Crystal	Symmetry	Theory	Shear modulus [GPa]	Young's modulus [GPa]	Poisson ratio	Density [g/cm³]	Hydrostatic bulk modulus [GPa]	Universal anisotropy index
monoclinic GeV3O9	Cc	r²SCAN+U	32.3	80.0	0.24	3.24	48.9	0.89